Computed values

Q: What does r²SCAN+rVV10 give for V5Ge3 in #140?
A: The site-resolved spin magnetic moment of V is 0.96 μB.

Q: What does RPBE give for NdB6 in Pm-3m?
A: The bulk modulus K is 168 GPa.
In experiments on NdB6 (Pm-3m), the bulk modulus is 205 GPa (single crystal, 200 K, ultrasonic).

Q: What does DFT-PBEsol give for Ru2USi2 in #139?
A: The formation energy from the elements is -0.63 eV atom⁻¹.

Q: What does an optimally tuned hybrid with spin-orbit coupling give for Bi3TeO9B in #173 (based on the r2SCAN crystal structure)?
A: The calculated direct gap Eg^dir is 4.12 eV.